Calculated properties

tetragonal GeO2, v_O–As_Ge complex, charge 0, spin 1/2, about Cs symmetry, nucleus: Ge with 5 O at 1.87 to 1.96 Å, with the most spin by HSE06 (remark: this charge is never the stable one) -> ⁷³Ge NQCC (eQV_zz/h) 28.8 MHz, EFG asymmetry parameter η 0.71, atomic spin population (Voronoi partitioning) 0.405 electrons, site-projected net spin of s character (PAW sphere) 0.197 electrons, p-orbital spin population in the atom's PAW sphere 0.102 electrons, N_d↑ − N_d↓ in the atom's PAW sphere 0.011 electrons